First-principles data

- HfO2 (monoclinic, (001) orientation) on SiO2 (amorphous), interstitial H (charge +1; 0.6 Å into the amorphous SiO2 from the interface; nearest its centre are H at 0.0 Å, O at 1.0 Å and O at 1.4 Å) in a stack: PBEsol on HSE06 geometries (remark: atoms' shifts narrowly missed their lab check; one small model of the interface) initial-state O 1s core-level shift (CLS) in binding energy due to the defect for a single atom at 3.2 Å from its centre (lower in value of 2 inequivalent sites there) 0.42 eV, initial-state ΔBE(O 1s) due to the defect (single atom, higher ΔBE of 2 site types 3.2 Å from defect center) 0.73 eV, initial-state O 1s XPS shift produced by the defect at a single atomic site 3.3 Å from its center 0.67 eV, initial-state O 1s XPS shift produced by the defect at a single atomic site 3.4 Å from its center 0.42 eV
- interface model of orthorhombic Hf0.5Zr0.5O2(100) on a-SiO2, O vacancy with added Cl (charge -1; 0.6 Å into the orthorhombic Hf0.5Zr0.5O2 from the interface; nearest its centre are Cl at 0.0 Å, Zr at 2.4 Å and Hf at 2.5 Å) in a stack: PBEsol on HSE06 geometries (remark: atoms' shifts narrowly missed their lab check; one small model of the interface; the alloy is an ordered stand-in) initial-state O 1s XPS shift produced by the defect at a single atomic site 3.1 Å from its center -0.13 eV, initial-state Zr 3d XPS shift produced by the defect at a single atomic site 3.2 Å from its center -0.16 eV
- amorphous Al2O3 film with TaN(001) top and bottom electrodes and 4.8 × 10¹⁴ cm⁻² of extra oxygen, O vacancy (2.0 Å into the amorphous Al2O3 from the electrode's outer plane; nearest its centre are Al at 2.0 Å, O at 2.1 Å and Ta at 2.2 Å) in a stack: PBEsol on r2SCAN geometries (remark: atoms' shifts narrowly missed their lab check; one small model of the interface; the stack has a lower, rebuilt form; includes a wider rearrangement of the stack) initial-state O 1s XPS shift produced by the defect at a single atomic site 2.8 Å from its center 0.40 eV, initial-state N 1s XPS shift produced by the defect at a single atomic site 2.9 Å from its center 0.38 eV, initial-state O 1s XPS shift produced by the defect at a single atomic site 3.0 Å from its center -0.64 eV, initial-state Al 2p XPS shift produced by the defect at a single atomic site 3.0 Å from its center 0.28 eV, initial-state N 1s XPS shift produced by the defect at a single atomic site 3.1 Å from its center -0.15 eV, initial-state O 1s core-level shift (CLS) in binding energy due to the defect for a single atom at 3.1 Å from its centre (lower in value of 2 inequivalent sites there) 0.09 eV
- amorphous InGaZnO4 with an amorphous HfO2 overlayer, O vacancy (charge +2; 1.9 Å into the amorphous HfO2 from the interface; nearest its centre are O at 0.5 Å, Hf at 1.8 Å and Hf at 2.0 Å) in a stack: PBEsol on HSE06 geometries (remark: atoms' shifts narrowly missed their lab check; one small model of the interface; includes a wider rearrangement of the stack; atoms move off their sites; the defect has rebonded away from its first site) initial-state O 1s XPS shift produced by the defect at a single atomic site 0.5 Å from its center 0.94 eV, initial-state Hf 4f XPS shift produced by the defect at a single atomic site 1.8 Å from its center 0.66 eV, initial-state Hf 4f XPS shift produced by the defect at a single atomic site 2.0 Å from its center 0.46 eV, initial-state O 1s XPS shift produced by the defect at a single atomic site 2.0 Å from its center 0.42 eV, initial-state Hf 4f XPS shift produced by the defect at a single atomic site 2.5 Å from its center 0.05 eV, initial-state O 1s XPS shift produced by the defect at a single atomic site 2.7 Å from its center 0.38 eV
- amorphous SiO2 with an amorphous ZrO2 overlayer, O vacancy (charge +2; 2.8 Å into the amorphous ZrO2 from the interface; nearest its centre are O at 1.6 Å, O at 1.6 Å and Zr at 1.6 Å) in a stack: PBEsol on HSE06 geometries (remark: atoms' shifts narrowly missed their lab check; one small model of the interface; includes a wider rearrangement of the stack; atoms move off their sites) initial-state O 1s XPS shift produced by the defect at a single atomic site 3.0 Å from its center -0.09 eV, initial-state O 1s XPS shift produced by the defect at a single atomic site 3.1 Å from its center 0.47 eV, initial-state O 1s core-electron binding energy shift (ΔCEBE) induced by the defect on one atom lying 3.2 Å from its centre, the 3rd of 3 classes at that radius from highest to lowest value 0.27 eV, defect-induced O 1s core-level binding energy shift (initial-state approximation, single atom at 3.2 Å from the defect centre, 2nd highest in value of 3 groups there) 0.58 eV, defect-induced initial-state O 1s binding-energy shift for one atom 3.2 Å from the defect center (highest value among 3 site types at that distance) 0.82 eV, initial-state Zr 3d XPS shift produced by the defect at a single atomic site 3.2 Å from its center 0.19 eV
- monoclinic ZrO2(010) between TiN(001) electrodes with 5.5 more O per nm², Y on Zr's site (2.9 Å into the monoclinic ZrO2(010) from the electrode's outer plane; nearest its centre are Y at 0.0 Å, O at 2.1 Å and O at 2.2 Å) in a stack: PBEsol on r2SCAN geometries (remark: atoms' shifts narrowly missed their lab check; one small model of the interface) initial-state O 1s XPS shift produced by the defect at a single atomic site 3.6 Å from its center -0.04 eV
- Si4O5N2-on-silicon system with (001) substrate orientation, Si dangling bond (backed by three Si, a model of the Pb1 centre) with added O (charge +1; 0.5 Å into the Si from the interface; nearest its centre are O at 0.8 Å, Si at 0.8 Å and Si at 2.4 Å) in a stack: PBEsol on HSE06 geometries (remark: atoms' shifts narrowly missed their lab check; one small model of the interface) initial-state O 1s core-level shift (CLS) in binding energy due to the defect for a single atom at 3.2 Å from its centre (lower in value of 2 inequivalent sites there) 0.22 eV, initial-state ΔBE(O 1s) due to the defect (single atom, higher ΔBE of 2 site types 3.2 Å from defect center) 0.84 eV, initial-state O 1s XPS shift produced by the defect at a single atomic site 3.3 Å from its center 0.35 eV, initial-state Si 2p core-level shift (CLS) in binding energy due to the defect for a single atom at 3.8 Å from its centre (lower in value of 2 inequivalent sites there) 0.28 eV, initial-state ΔBE(Si 2p) due to the defect (single atom, higher ΔBE of 2 site types 3.8 Å from defect center) 0.42 eV, initial-state N 1s XPS shift produced by the defect at a single atomic site 3.8 Å from its center 0.97 eV
- HfO2-on-SiO2 dielectric stack on the (001) surface of silicon, O vacancy (charge +2; 1.6 Å into the amorphous HfO2 from the SiO2/HfO2 interface nearest the channel's upper face; nearest its centre are O at 1.1 Å, O at 1.5 Å and Hf at 2.0 Å) in a stack: PBEsol on HSE06 geometries (remark: atoms' shifts narrowly missed their lab check; one small model of the interface; includes a wider rearrangement of the stack; atoms move off their sites; the defect has rebonded away from its first site) defect-induced O 1s core-level binding energy shift (initial-state approximation, single atom at 3.4 Å from the defect centre, 2nd highest in value of 3 groups there) 0.13 eV, defect-induced initial-state O 1s binding-energy shift for one atom 3.4 Å from the defect center (highest value among 3 site types at that distance) 0.26 eV, initial-state Hf 4f core-level shift (CLS) in binding energy due to the defect for a single atom at 3.5 Å from its centre (lower in value of 2 inequivalent sites there) -0.15 eV, initial-state ΔBE(Hf 4f) due to the defect (single atom, higher ΔBE of 2 site types 3.5 Å from defect center) 0.27 eV